Crystal & System & Theory & Remark & Result \\
\hline
hydroxylated monoclinic HfO2(-111), with 2.3 terminal OH and 2.3 bridging OH per nm² & MoCl5 adsorbed on a full inhibitor layer of (dimethylamino)trimethylsilane (bound by SiMe3(NMe2) + H* → SiC3H9* + C2H7N; 3.1 per nm²), 1.31 nm² cell & r²SCAN+rVV10 & - & minimum Cl(molecule)–H(inhibitor) distance 2.91 angstrom; vertical distance of the precursor's Mo above the undisturbed layer's highest heavy atom 2.6 angstrom; total Bader charge of the adsorbed molecule -0.03 e \\
clean TiN(100) surface & reaction [C4H9S]* + LaCp3 → C5H5* + [C4H9S]La(C5H5)2 (LaCp3 = tris(cyclopentadienyl)lanthanum) at a full inhibitor layer of butanethiol (bound by BuSH → C4H9S* + ½ H2; 5.6 per nm²), less one molecule per cell,, lateral cell area 1.78 nm², under 10 Pa of gas & transition-state theory on rev-vdW-DF2//r²SCAN+rVV10 & not checked against measurements; from a constrained structure, not a true saddle; in the adsorbed product the ligand only bridges to the surface; other bonds change too; the reference layer relaxed to a lower form; the top may be a constrained point on the way into the layer; with estimated vibrations & log10 k$_{r}$ (reverse reaction, k$_{r}$ in s⁻¹) at 250 °C 10.5 \\